Calculated properties

formula	space group	case	theory	remark	result
Hf4Ni5Y	P4/mmm, no. 123	-	GGA-PBEsol	-	density of states within about 0.2 eV of the Fermi level 0.846 states/eV per atom
Al3PdY3Zn2	P-62m, no. 189	-	SevenNet-l3i5 (machine-learned potential)	-	shear modulus (Hill average) 26.19 GPa; Young's modulus (Hill average) 70.61 GPa; elastic constant C11 107.2 GPa; elastic constant C12 60.08 GPa; elastic constant C13 64.52 GPa; elastic constant C33 105.9 GPa
S2Se2SnZn3	Cmm2, no. 35	-	PBEsol+D3(BJ)	doubtful: it relaxed to a cell whose proportions differ from the given one's by over 8%	electron effective mass 0.23 m_e
CuNiSn	P-62m, no. 189	-	HSE	-	calculated band gap 0.0 eV
CoNi3	P-6m2	+1.5% biaxial strain in the (0001) plane	r²SCAN	-	volume 11 Å³/atom
Cu3Pt4	I4/mmm, no. 139	on the lattice of Au4Cu3	GGA-PBEsol	-	elastic constant C33 155.0 GPa; elastic constant C44 84.21 GPa; Poisson's ratio (Hill average) 0.397; longitudinal speed of sound in a polycrystal 3.442 km/s; transverse speed of sound in a polycrystal 1.422 km/s; elastic Debye temperature 196.0 K
InRhF6	R-3	-	N12-SX	-	calculated smallest direct gap 3.942 eV; hole mass (harmonic mean over directions) 5.102 m_e
As2BiTe3	P-3m1, no. 164	+2.4% shear strain between [1-100] and [0001]	PBEsol+D3(BJ)	-	calculated band gap 0.0 eV